Calculated properties

* freestanding Hf0.5Zr0.5O2 membrane with (011) faces and 12 cation layers, derived from the polar oIII polymorph (Pca2_1), polar axis along c, alternating Hf and Zr planes, 3 H2O adsorbed on each surface and 1 H⁺ transferred from the positive to the negative surface per 37 Å² cell: PBEsol on r2SCAN+rVV10 geometries (remark: not checked against measurements; the bare film is only metastable) H2O uptake energy per cell with respect to the clean slab (negative values favor uptake) -10.032 eV
* a free-standing (011) film of 8 cation layers cut from polar orthorhombic (Pca21) ZrO2, polar axis c, with 1 × (Cl⁻ added on the positive face and H⁺ added on the negative face) per 38 Å² cell: HSE06 on r2SCAN+rVV10 geometries (remark: not checked against measurements; the bare film is only metastable) ΔE per surface charge pair added by HCl uptake, vs. the bare slab (negative if favorable) -2.854 eV
* freestanding HfO2 membrane with (001) faces and 6 cation layers, derived from the polar oIII polymorph (Pca2_1), polar axis along c, uptake of 1 H2O per face per 26 Å² cell, face polarity as cut: r2SCAN on r2SCAN+rVV10 geometries (remark: the same calculation in r2SCAN+rVV10 missed its lab check; the film left that phase as it relaxed, and what it became depends on the search; rough, as the bare film leaves this phase) total-energy change on adsorption per H2O added to the pristine slab (negative if stabilizing) -1.787 eV